Computed values

With r²SCAN on HSE06 geometries, we obtain for Ta on Hf's site in HfO2 (space group Pca21) (charge 0, spin 1/2, about C1 symmetry, nucleus: O with 3 Hf at 2.03 to 2.14 Å, 3.47 Å from the atom with the most spin) (remark: the electron may be partly the host's own) an oxygen-17 quadrupole coupling constant (QCC) of 1.68 MHz and a net spin within the atom's Voronoi cell of 0.011 electrons.
Calculations on the point defect Y$_{\mathrm{Zr}}$ in ordered Hf$_{0.5}$Zr$_{0.5}$O$_{2}$ (space group #7) (polar orthorhombic phase, Hf and Zr in alternate (001) planes, charge +1, spin 1, about C1 symmetry, nucleus: O with 2 Hf at 2.06 to 2.34 Å, 1 Zr at 2.18 Å and 1 O at 2.34 Å, 2.93 Å from the atom with the most spin) with r²SCAN on HSE06 geometries (remark: a lower, rearranged state exists) yield an oxygen-17 quadrupole coupling constant (QCC) of -4.88 MHz and a net spin within the atom's Voronoi cell of 0.340 electrons.
Calculations on the (Cu$_{\mathrm{i}}$ + N$_{\mathrm{O}}$) complex in corundum (alumina) (charge -1, spin 1/2, about C1 symmetry, nucleus: O with 4 Al at 1.85 to 2.08 Å, 2.08 Å from the atom with the most spin) with DD-PBE0 on HSE06 geometries (remark: this charge is never the stable one; the sign means little, as η is near 1) yield an oxygen-17 quadrupole coupling constant (QCC) of 2.71 MHz.
With r²SCAN on HSE06 geometries, we obtain for the point defect Rh$_{\mathrm{Ti}}$ in rutile titanium dioxide (space group #136) (charge +2, spin 3/2, about C2 symmetry, nucleus: O with 3 Ti at 1.94 to 1.99 Å, 3.44 Å from the atom with the most spin, mean of 2 alike) (remark: the ground state is unsure; the sign means little, as η is near 1) an oxygen-17 quadrupole coupling constant (QCC) of -1.15 MHz.
With r²SCAN on HSE06 geometries, we obtain for the (Ta$_{\mathrm{Zr}}$ + Al$_{\mathrm{Zr}}$) complex in monoclinic zirconia (space group #14) (charge -1, spin 1/2, about C1 symmetry, nucleus: O with 3 Zr at 2.14 to 2.26 Å and 1 Ta at 2.21 Å, 2.21 Å from the atom with the most spin) an oxygen-17 quadrupole coupling constant (QCC) of -1.48 MHz and a net spin within the atom's Voronoi cell of 0.033 electrons.
With r²SCAN on HSE06 geometries, we obtain for the (P$_{\mathrm{Si}}$ + P$_{\mathrm{Si}}$) complex in zircon-type hafnium silicate (charge +1, spin 1/2, about C1 symmetry, nucleus: O with 1 P at 1.61 Å and 2 Hf at 2.23 to 2.28 Å, 1.61 Å from the atom with the most spin) (remark: this charge is never the stable one) an oxygen-17 quadrupole coupling constant (QCC) of -5.77 MHz and a net spin within the atom's Voronoi cell of 0.021 electrons.
With r²SCAN on HSE06 geometries, we obtain for the point defect S$_{\mathrm{O}}$ in MgO (magnesium oxide) (charge +3, spin 1/2, about C1 symmetry, nucleus: O with 6 Mg at 2.08 to 2.17 Å, 3.35 Å from the atom with the most spin) (remark: this charge is never the stable one; the sign means little, as η is near 1) an oxygen-17 quadrupole coupling constant (QCC) of 0.87 MHz.
With r²SCAN on HSE06 geometries, we obtain for the (Fe$_{\mathrm{Ga}}$ + F$_{\mathrm{O}}$) complex in monoclinic gallium oxide (charge +1, spin 5/2, on the O site with 3 Ga at a mean 1.91 Å and the Ga site with 6 O at a mean 2.00 Å, about C1 symmetry, nucleus: O with 3 Ga at 1.87 to 2.12 Å and 1 Fe at 1.98 Å, 1.98 Å from the atom with the most spin) an oxygen-17 quadrupole coupling constant (QCC) of -2.25 MHz and a net spin within the atom's Voronoi cell of 0.144 electrons.
With r²SCAN on HSE06 geometries, we obtain for Ga on Si's site next to Sn on Si's site in α-quartz SiO2 (space group P3221) (charge 0, spin 1/2, about C1 symmetry, nucleus: O with 1 Si at 1.60 Å and 1 Ga at 1.78 Å, 2.68 Å from the atom with the most spin) an oxygen-17 quadrupole coupling constant (QCC) of -3.78 MHz and a net spin within the atom's Voronoi cell of 0.118 electrons.
Calculations on the point defect Fe$_{\mathrm{Y}}$ in cubic yttrium oxide (charge -2, spin 3/2, on the Y site with 6 O at a mean 2.28 Å, about C1 symmetry, nucleus: O with 1 Fe at 2.14 Å and 3 Y at 2.22 to 2.28 Å, 2.14 Å from the atom with the most spin) with r²SCAN on HSE06 geometries yield an oxygen-17 quadrupole coupling constant (QCC) of -1.69 MHz and a net spin within the atom's Voronoi cell of 0.024 electrons.
With r²SCAN on HSE06 geometries, we obtain for the (V$_{\mathrm{O}}$ + F$_{\mathrm{O}}$) complex in quartz-type germanium dioxide (charge 0, spin 1/2, about C1 symmetry, nucleus: O with 2 Ge at 1.76 to 1.77 Å, 4.38 Å from the atom with the most spin) (remark: this charge is never the stable one) an oxygen-17 quadrupole coupling constant (QCC) of -6.79 MHz and a net spin within the atom's Voronoi cell of 0.047 electrons.